MgBeS2 (Pna21) by r2SCAN+rVV10 -> net moment 0.00 μB/atom
RuO₃ (P-1) by r2SCAN+rVV10 (remark: the magnetic order is undecided) -> net moment 0.00 μB/atom
IrCa₃O₅ (C2/c) by r²SCAN -> net moment 0.00 μB/atom
Ge₂SiO₆ (P4₂/mnm) by HSE06 -> net moment 0.00 μB/atom